Calculated properties

Crystal & Symmetry & System & Functional & Remark & Result \\
\hline
niobium metal & Im-3m, no. 229 & (110)[001] shear loading, all other σ$_{ij}$ = 0 & DFT (r2SCAN) & not checked against measurements; approximate; only a few wavevectors were tested & critical true stress σ$_c$ (phonon instability occurs first) 15.0 GPa; γ$_{eng}$ at first instability 33.4 % \\
transition state of the gas-phase reaction MoCp2 + Si(OOH)(OSiH3)3 → MoH(OOSi(OSiH3)3)Cp2 & - & triplet path; second reactant: a molecular model of a hydroperoxide; surface modeled: silica & ωB97X-D3(BJ) & - & length of the H-O bond being cleaved 1.66 Å; order of the breaking hydrogen-oxygen bond from Mayer analysis 0.12; length of the forming Mo–H bond 1.70 Å; MBO(Mo···H) for the bond being formed 0.67; length of the forming Mo–O bond 3.14 Å; MBO(Mo···O) for the bond being formed 0.05 \\
diffusion of the Ti self-interstitial along the Σ5 (310)[001] symmetric tilt grain boundary in rock-salt TiN & - & - & RPBE & not checked against measurements & E$_m$ along [001] 2.47 eV; E$_m$ along [1-30] 2.14 eV; minimum migration barrier over directions, relative to the bulk value 1.98 eV; migration barrier in the easiest direction minus the bulk's, plus the segregation energy -5.33 eV \\
an intermediate of the gas-phase ligand exchange RuCl4 + AlI3 → RuCl3I + AlClI2 & - & singlet, with both the old and the new bonds & ωB97X-D3(BJ) & spin-contaminated & Al–Cl distance (bond formed in the reaction) 2.17 Å; Mayer bond order of the Al–Cl bond formed in the reaction 0.86 \\
amorphous oxide of In and Ga in the atomic ratio 1:1 & - & H atom (neighbours Ga at 1.58 Å (which has 3 O), In at 2.22 Å (5 O); nearest O at 2.78 and 2.81 Å) at an O vacancy holding two H (charge +2; as one H on metal and a hydroxyl; the missing O was bonded to 2 In and 1 Ga; nearest metals Ga at 1.8 Å, In at 2.3 Å, In at 2.9 Å, In at 3.7 Å and Ga at 3.7 Å) & DFT (r2SCAN) & such values missed their lab check, which had only other elements; a learned potential made the glass & NQCC C_Q for ²H 0.075 MHz; electric field gradient asymmetry parameter 0.15 \\
SiCl$_4$* → SiCl$_3$* + Cl* on Si-terminated Mo$_3$Si(110) with 7.4 Cl nm⁻² preadsorbed & - & surface cell area 1.35 nm² & harmonic transition-state theory on rev-vdW-DF2 & this method missed its lab check on clean surfaces' barriers; the layer rearranges into a higher form than its reference, and a lower one may exist; may be too fast, as any rise to the separated fragments isn't counted & log10 k$_f$(200 °C) in s⁻¹ -6.5; log10 k$_f$(300 °C) in s⁻¹ -3.4; log10 k$_f$(400 °C) in s⁻¹ -1.1; log10(s$_r$) at 300 °C, with s$_r$ the reactive sticking coefficient without blocking by the layer -16.5 \\
elementary step SiCl$_4$* → SiCl$_3$* + Cl* on the Si termination of NbSi$_2$(10-12) at 16.3 nm⁻² F precoverage & - & surface cell area 1.53 nm² & harmonic transition-state theory on rev-vdW-DF2 & this method missed its lab check on clean surfaces' barriers; the layer has a lower arrangement that the search missed; the barrier may be too high, as the path starts above the reactants' lowest state; the surface itself rearranges; counts from the reactant's rearranged layer; the top may be too high, as its layer is in a higher form than the reactant's; may include a further rebuilding of the surface; may be too fast, as any rise to the separated fragments isn't counted & log10(s$_r$) at 300 °C, with s$_r$ the reactive sticking coefficient without blocking by the layer -31.5 \\
wurtzite GaN & P63mc & Pt on Ga's site, charge -1, spin 1, about C3v symmetry, nucleus: Ga with 4 N at 1.93 to 1.95 Å, 6.38 Å from the atom with the most spin, mean of 6 alike & hybrid DFT (HSE06) & the isotropic part lacks core polarization & isotropic hyperfine parameter a(⁶⁹Ga) 2.90 MHz; b(⁶⁹Ga) (axial hf term, A∥ = a + 2b) 0.25 MHz \\
beta-carborundum & - & manganese replacing silicon ($\mathrm{Mn_{Si}}$), total magnetization (μB): 4 for q = -1, 5 for q = -2 & DFT (r2SCAN) & one charge would lose its carrier to a band; this method missed its lab check & (2-/1-) CTL above the VBM 1.97 eV; (2-/1-) CTL below the CBM -0.25 eV \\
zircon-type hafnium orthosilicate & - & lanthanum–titanium complex ($\mathrm{La_{Hf}}$–$\mathrm{Ti_{Hf}}$), lowest-energy structure taken separately for each charge & hybrid DFT (HSE06) & the supercell may bias an open shell's anisotropy; not checked against measurements & ΔE^f (q = 0, hydrostatic, ΔV/V$_0$ = -1.5%) 247 meV; ΔE^f (q = 0, hydrostatic, ΔV/V$_0$ = +1.5%) -254 meV; change in defect formation energy at -2% biaxial strain in the (001) plane for charge state 0 335 meV; change in defect formation energy at +2% biaxial strain in the (001) plane for charge state 0 -385 meV; ΔE$_{form}$ (-1% strain, uniaxial stress ∥ [100], q = 0, most stable orientation) 58 meV; ΔE$_{form}$ (+1% strain, uniaxial stress ∥ [100], q = 0, most stable orientation) -114 meV \\
am-HfO$_2$ with a surface F concentration of 6.7 at./nm² & - & C atom (bonded to 3 H and In, and to Hf of the surface) of intact adsorbed InMe3, θ = 0.84 nm⁻² & HSE06 ΔSCF on r²SCAN+rVV10 geometries & its lab check passed, but had no case like this; one small patch, and a learned potential made the glass; the surface is metastable, as it has a lower form & C 1s binding energy (referenced to the vacuum level of the adsorbate-free surface, calibrated to one measured line) 289.30 eV \\
α-cristobalite SiO$_2$(101) surface with 4.9 single silanol groups per nm² & - & band of the O-H stretch of hydrogen-bonded OH bonded to Hf and Si (one mode per cell) at the reacting site before the step O-HfI3* + H2O → O-HfI2(OH)* + HI (earlier: HfI4 binds at O-H and loses I as HI), cell area 1.6 nm² & DFT (PBEsol) & - & mean length of the bonds involved in the stretch 1.002 Å \\
hydroxylated bixbyite In$_2$O$_3$(111) surface with 3.4 bridging OH groups per nm² & - & surface In atom (bonded to 5 O; 1.5 Å below the adsorbate-free surface's top heavy atom) beside the adsorbed product of the step O-H* + InMe3 → O-InMe2* + CH4, θ = 0.56 nm⁻² & r²SCAN+rVV10 & the product may have lower forms & min. In-O bond distance 2.10 Å; max. In-O bond distance 2.27 Å \\
amorphous Al$_2$O$_3$ slab with an areal density of 7.2 OH per nm² & - & etch step *Al + *OH + HF(g) → *Al-F + H2O(g) (HF turning OH into H2O), 1.11 nm² surface cell & HSE06-D3(BJ)//r²SCAN+rVV10 & not checked against measurements; a barrierless path may exist; one patch of a glass that a learned potential made; other bonds change too; the surface is metastable, as it has a lower form & reaction barrier with respect to the adsorbed reactant 0.32 eV; transition-state energy relative to the separated reactants -0.63 eV; backward barrier from the adsorbed product state 0.10 eV \\
CH$_3$CH$_2$I* → CH$_2$CH$_2$I* + H* on Ir(111) with 2.5 nm⁻² of preadsorbed N,N'-dimethylacetamidinate & - & 1.61 nm² cell, Me-amd: N,N'-dimethylacetamidinate & RPBE//rev-vdW-DF2 & the reactant is unbound in this method, so this means little & activation energy from the adsorbed reactant 0.94 eV \\
purple gold & Fm-3m, no. 225 & zinc diffusion by exchange with a vacancy, Al-site substitutional–vacancy pair, vacancy also on the Al site & RPBE on r²SCAN geometries & not checked against measurements; activation energies built on it missed their lab check & 3D migration barrier 0.89 eV; highest saddle-point energy for solute jumps, relative to the most stable solute–vacancy pair 0.64 eV \\
O vacancy with 2 neighboring O replaced by 2 N, near the a-Al$_2$O$_3$/a-InGaZnO$_4$ interface & - & in the amorphous InGaZnO$_4$, 2.4 Å away from interface 1 & TASK & one site in one model; a metastable level in HSE06; the glass itself may hold the carrier; involves a charge at which two N have bonded as N2 or its anion; a nearby site is lower; a lower state of another sort isn't counted; the defect moves or rebonds away from this site; includes a wider rearrangement of the stack; the same calculation in HSE06 missed its lab check & +2/+1 trap level above the valence band edge of amorphous InGaZnO$_4$ 2.05 eV \\
vitreous Nb$_2$O$_5$ & - & reaction Nb-O + HCl → Nb-Cl + H-O of one molecule with one Nb-O bond, arithmetic mean across 2 typical bonds & PBE0-D3(BJ) on r²SCAN+rVV10 geometries & the same calculation in r2SCAN+rVV10 missed its lab check on reaction energies; a learned potential made the glass; the search is unsure in glasses with a metal; many such bonds gave no path; at some sites the attacked bond doesn't fully break; at some sites it includes a lasting rearrangement of the glass & ΔE$_{rxn}$ (vs. free molecule + empty glass, negative = favourable) 0.24 eV \\
Si(100)-(2×1), with one OH and one H on each dimer, and every OH on the same side of the row & - & Ti atom (in C4H12O4Ti; bonded to 4 O, and to O of the surface) of reacted Ti(OMe)4 (turned into C4H13O5Ti (with OH from the slab, on Si)), coverage 0.85 per nm² & r²SCAN ΔSCF on r²SCAN+rVV10 geometries & not checked against measurements; the surface is metastable, as it has a lower form; other products may be lower; less sure, as electrons probably drifted into a level that the hole pulls down; less sure for a transition metal in a compound & core-level Ti 2p3/2 binding-energy shift (relative to Ti bonded to 4 O in gaseous Ti(OMe)4) -1.12 eV; final-state (screening) part of the Ti 2p3/2 shift (relative to Ti bonded to 4 O in gaseous Ti(OMe)4) -2.00 eV \\
pristine CoSi$_2$(111) terminated by a complete Si–Co–Si triple layer & - & C atom (in CH3; bonded to 3 H, and to Si of the surface) of reacted InMe3 (split into CH3In (on Co and Si), CH3 (on Co and Si) and CH3 (on Si)), θ = 0.91 nm⁻² & RPBE ΔSCF on r²SCAN+rVV10 geometries & not checked against measurements; other products may be lower & ΔBE(C 1s) vs. C bonded to 3 H and In in InMe3(g) (adsorbate-free surface work function added) -0.75 eV \\
cubic gallium(III) phosphide & - & silicon–vacancy complex ($\mathrm{Si_{Ga}}$–$\mathrm{V_{Ga}}$), lowest-energy structure taken separately for each charge & DD-r²SCAN & not checked against measurements & lowest eigenvalue of the elastic dipole tensor in charge state -2, with the Fermi level at the VBM (positive for lattice expansion) -9.8 eV; intermediate principal value of the elastic dipole tensor (positive = expansive) for charge state -2, Fermi level at the VBM -9.2 eV; elastic dipole tensor, max. principal value (q = -2, E$_F$ at VBM, > 0 for expansion) -8.0 eV \\
Al(CH$_3$)$_2$ adsorbate on the IrAl(110) slab with mixed Al–Ir termination and a pre-existing adlayer of 7.8 CH$_3$ units per nm² & - & surface cell area 1.02 nm² & RPBE//rev-vdW-DF2 & the same calculation in rev-vdW-DF2 missed its lab check on clean surfaces; an adsorbed state may be short-lived & formation energy relative to Al(s), CH$_4$(g) and H$_2$(g) 2.50 eV; ΔE$_{ads}$ relative to the clean surface (positive = weaker adsorption) 2.24 eV \\
gaseous SnMe3(NEt2) & - & name: (diethylamido)trimethyltin & binary-encounter-Bethe (BEB) theory on G0W0 levels//ωB97X-D3(BJ) & not checked against measurements & k$_{ion}$ (Maxwellian electrons, k$_{BT}$ = 2 eV) 9.1e-16 m³/s; k$_{ion}$ (Maxwellian electrons, k$_{BT}$ = 3 eV) 6.6e-15 m³/s; k$_{ion}$ (Maxwellian electrons, k$_{BT}$ = 5 eV) 4.1e-14 m³/s; k$_{ion}$ (Maxwellian electrons, k$_{BT}$ = 10 eV) 2.1e-13 m³/s \\
gas-phase reaction CoCp(CO)2 + SiH(OSiH3)3 → CoH(CO)2 + Si(OSiH3)3(cyclo[CHCHCHCHCH]) & - & second reactant: a molecular model of a hydride; surface modeled: silica & PBE0-D3(BJ)//ωB97X-D3(BJ) & not checked against measurements & molar reaction enthalpy Δ$_r$H at T = 298 K 171.1 kJ mol⁻¹ \\
Mo(acac)3 adsorbed on Mo(110) precovered with 1.1 acac per nm² & - & 1.75 nm² cell, acac: acetylacetonate & rev-vdW-DF2 & the layer rearranges into a higher form than its reference, and a lower one may exist; the search may have missed a lower arrangement of the layer & Bader charge on the adsorbate (net) -2.87 e; adsorption-induced work function change -0.74 eV; ω$_{max}$ of the adsorbate (harmonic) 3099 cm-1 \\
reaction Zr(CH3O)(MeCp)2(CH3)(g) + 3 Al(CH3)3(g) → ZrAl3(s) + 11/3 cyclo[C(CH2)CHCHCHCH](g) + CO(g) + 25/2 H2(g) & - & - & rev-vdW-DF2 & this method missed its lab check, putting depositions too far uphill & reaction energy (electronic) 12.31 eV; Gibbs free energy change at 200 °C for gaseous reactants and products each at 1 bar 3.28 eV; Gibbs free energy change at 300 °C for gaseous reactants and products each at 1 bar 1.87 eV; Gibbs free energy change at 400 °C for gaseous reactants and products each at 1 bar 0.44 eV \\
amorphous In-Ga oxide (In:Ga = 1:5) & - & O atom (bonded to 1 In and 2 Ga; 3.62 Å from the defect) at an O vacancy holding two H (charge 0; as two H on metals; the missing O was bonded to 3 Ga; nearest metals Ga at 1.9 Å, Ga at 1.9 Å, Ga at 2.1 Å, Ga at 3.1 Å and Ga at 3.6 Å) & HSE06 on r²SCAN geometries & such values missed their lab check; a learned potential made the glass & ¹⁷O NMR quadrupolar coupling parameter C_Q 6.49 MHz \\
substitutional N on an O site near the amorphous SiO$_2$/amorphous InGaZnO$_4$ interface & - & within a-SiO$_2$, 5.5 Å beyond interface 1, first shell of 2 Si & hybrid DFT (HSE06) & one site in one model; includes a wider rearrangement of the stack; not converged with the cell's size; an unsure charge correction; this method missed its lab check; includes rebonding & ΔQ (+5/+3) 17.4 amu^½ Å \\
bare β-Si3N4(0001) & - & band of the antisymmetric Si-N stretch of N bonded to three Si (mixed with the skeletal bend at Si bonded to three C and N; the higher in wavenumber of 2 such; one mode per cell) at the reacting site after the step SiMe3(NMe2) → SiMe3* + NMe2*, 1.5 nm² cell & rev-vdW-DF2 & not checked against measurements; the product may have lower forms & infrared intensity per cell for polarization perpendicular to the surface 12 km/mol \\
AlH$_2$ surface species on a NiAl(100) slab with aluminum termination & - & - & optB88-vdW//rev-vdW-DF2 & the same calculation in rev-vdW-DF2 missed its lab check & E$_f$ relative to Al(s) and H$_2$(g) -1.12 eV \\
carbon & Fd-3m, no. 227 & substitutional tungsten impurity ($\mathrm{W_{C}}$), neutral charge state, spin magnetic moment 2 μ$_B$ & HSE06 (partly with r²SCAN force constants) + T-matrix & not checked against measurements; leaves out scattering by the defect's spin or reorientation; from a small supercell, whose images affect the defect strongly & lowest phonon scattering resonance frequency (sharp or broad) from phase-shift analysis 4.2 THz \\
m-zirconium oxide & - & strontium–vacancy complex ($\mathrm{Sr_{Zr}}$–$\mathrm{V_{O}}$), lowest-energy structure taken separately for each charge & DD-r²SCAN & not checked against measurements & (2-/1-) CTL above the VBM 5.32 eV; shift per unit pressure of the (-1/-2) defect level measured from the valence band edge, E$_T$ − E$_V$ 14 meV/GPa; pressure dependence of the (-1/-2) level depth below E$_C$, d(E$_C$ − E$_T$)/dP -13 meV/GPa \\